Simulation summary

Within r²SCAN+D3(BJ), an As substitutional on Se (site 1 of 3) in W2SSe3 (No. 25) (1 of 12 replaced) is found to have a ΔE_sub of 1.68 eV.

Within r2SCAN, AgCuIn2Te4 (No. 121) is found to have a formation energy of -0.37 eV per atom.